DFT results

| Formula | Theory | Remark | Thermodynamic threshold energy at 0 K [eV] |
|---|---|---|---|
| SnCl(OH2)⁺ formation from gas-phase SnCl2(OH2) (e⁻ + SnCl2(OH2) → SnCl(OH2)⁺ + Cl + 2e⁻) | B2GP-PLYP-D3(BJ)//ωB97X-D3(BJ) | not checked against measurements | 10.39 |